1. product complex (PC) for the ligand exchange GaF3(g) + BBr3(g) → GaBrF2(g) + BBr2F(g), singlet: ωB97X-D3(BJ) d(Ga–F) for the bond broken by the reaction 2.27 Å, Ga-F Mayer bond order (bond broken by the reaction) 0.14, d(B–Br) for the bond broken by the reaction 3.58 Å, B-Br Mayer bond order (bond broken by the reaction) 0.04, Ga-Br internuclear distance for the bond formed in going from reactants to products 2.25 Å, Mayer bond order of the Ga–Br bond formed in the reaction 1.11
2. activated complex in the gas-phase protolytic reaction between GaFI2 and HI that yields GaI3 and HF, singlet path: ωB97X-D3(BJ) d(Ga–F) of the breaking bond 1.86 Å, breaking-bond Ga-F MBO 0.70, d(H–I) of the breaking bond 1.73 Å, breaking-bond H-I MBO 0.74, r_Ga–I (forming bond) 2.74 Å, Ga–I Mayer bond order (forming bond) 0.52